CoAl (space group P3m1), (11-20) surface, 8.0 Å film by r²SCAN -> electronic density of states near the Fermi level (within about 0.2 eV) 0.551 states/eV per atom, spin polarisation of the electronic states near the Fermi level -32.73 %, largest local magnetic moment (spin contribution) 1.847 μ_B